Within r²SCAN, the (110) Hf2 Mn1 Rh1 surface [No. 225] (6.7 Å thin film) is found to have a density of states within about 0.2 eV of the Fermi level of 0.751 states/eV per atom, a spin polarisation near the Fermi level of -24.50 % and a largest spin moment on one atom of 3.347 μB.
Within PBEsol, the (111) Mg1 Pt3 surface [No. 221] (6.8 Å thin film) is found to have a density of states within about 0.2 eV of the Fermi level of 1.004 states/eV per atom.
Within r²SCAN, the (110) Hg1 Tl1 surface [No. 221] (13.3 Å thin film) is found to have a density of states within about 0.2 eV of the Fermi level of 0.457 states/eV per atom.
the (0001) Cu2 Mg4 Ni1 surface [No. 166] (21.0 Å thin film) was studied in LDA, where its density of states within about 0.2 eV of the Fermi level equals 0.435 states/eV per atom.